{"formula": "Hf5Zr2N2", "sg": "C2/m", "xc": "PET-OMat-S (machine-learned potential)", "remark": "without LO-TO splitting", "top optical phonon [cm-1]": 509}
{"formula": "Ba2Ti3Se8", "sg": "C2/m", "xc": "PBEsol", "remark": "without LO-TO splitting", "top optical phonon [cm-1]": 284}
{"formula": "Nb2PdSi2", "sg": "P4/mbm", "xc": "PBEsol", "remark": "without LO-TO splitting", "top optical phonon [cm-1]": 507}
{"formula": "MnRuSe2", "sg": "P-4m2", "xc": "rVV10", "remark": "without LO-TO splitting", "top optical phonon [cm-1]": 277}
{"formula": "Sc3AgIn2", "sg": "P-3m1", "xc": "PBEsol", "remark": "without LO-TO splitting", "top optical phonon [cm-1]": 219}
{"formula": "TaNb2", "sg": "Cmmm", "xc": "PET-MAD-S 1.6 (machine-learned potential)", "remark": "without LO-TO splitting", "top optical phonon [cm-1]": 183}
{"formula": "TiMnO4", "sg": "P2/c", "xc": "SevenNet-0 (machine-learned potential)", "remark": "not the ground state; without LO-TO splitting", "top optical phonon [cm-1]": 638}
{"formula": "ordered Mg0.5Hg0.5Te", "sg": "P3m1", "xc": "PBEsol", "remark": "without LO-TO splitting", "top optical phonon [cm-1]": 243}
{"formula": "Pd3Ni", "sg": "I4/mmm", "xc": "MEAM (force field)", "remark": "without LO-TO splitting", "top optical phonon [cm-1]": 220}
{"formula": "YNi4GaAl2", "sg": "R-3m", "xc": "PBEsol", "remark": "without LO-TO splitting", "top optical phonon [cm-1]": 351}
{"formula": "half-Heusler ZrPdGe", "xc": "MACE-MPA-0+D3(BJ) (machine-learned potential)", "remark": "without LO-TO splitting", "top optical phonon [cm-1]": 216}
{"formula": "Nb2Co3Cu", "sg": "Ama2", "xc": "MACE-MPA-0 (machine-learned potential)", "remark": "without LO-TO splitting", "top optical phonon [cm-1]": 327}
{"formula": "Ti5In", "sg": "Cmmm", "xc": "PBEsol", "remark": "without LO-TO splitting", "top optical phonon [cm-1]": 258}
{"formula": "CaMgLa2", "sg": "P4mm", "xc": "PBEsol", "remark": "without LO-TO splitting", "top optical phonon [cm-1]": 194}
{"formula": "Hg2Zn3S2Te3", "sg": "Imm2", "xc": "Stillinger-Weber (force field)", "remark": "without LO-TO splitting", "top optical phonon [cm-1]": 415}
{"formula": "Ca5Zn4Ge", "sg": "P4/mmm", "xc": "PET-OMat-S (machine-learned potential)", "remark": "without LO-TO splitting", "top optical phonon [cm-1]": 169}
{"formula": "GdPd2Si", "sg": "Pnma", "xc": "PBEsol", "remark": "without LO-TO splitting", "top optical phonon [cm-1]": 341}
{"formula": "V2Mo3Cr4", "sg": "P-3m1", "xc": "PET-OMat-S (machine-learned potential)", "remark": "without LO-TO splitting", "top optical phonon [cm-1]": 281}
{"formula": "Sc2Zr2Ag", "sg": "I4/mmm", "xc": "PBEsol", "remark": "without LO-TO splitting", "top optical phonon [cm-1]": 186}
{"formula": "Ta2NbSiC4", "sg": "P3m1", "xc": "PBEsol", "remark": "without LO-TO splitting", "top optical phonon [cm-1]": 717}
{"formula": "LaCr2P2", "sg": "I4/mmm", "xc": "PBEsol", "remark": "without LO-TO splitting", "top optical phonon [cm-1]": 391}
{"formula": "HfPtS3Se", "sg": "Pm", "xc": "PET-OMAD-S+D3(BJ) (machine-learned potential)", "remark": "doubtful: it relaxed to a cell whose proportions differ from the given one's by over 8%; without LO-TO splitting", "top optical phonon [cm-1]": 388}
{"formula": "PdCuGa", "sg": "I4mm", "xc": "PBEsol", "remark": "without LO-TO splitting", "top optical phonon [cm-1]": 201}
{"formula": "YNbSn", "sg": "P4/nmm", "xc": "MACE-MPA-0 (machine-learned potential)", "remark": "without LO-TO splitting", "top optical phonon [cm-1]": 168}